{"compound": "CuNiSe3", "space_group": "No. 12", "method": "r2SCAN", "reflectance (450 nm) [%]": 57, "reflectance (550 nm) [%]": 60, "reflectance (633 nm) [%]": 61, "reflectance (650 nm) [%]": 61}
{"compound": "K4Na2SbAs", "space_group": "No. 187", "method": "r2SCAN+rVV10", "electron mass (in the ab plane) [m_e]": 0.16, "electron mass (along c) [m_e]": 0.18}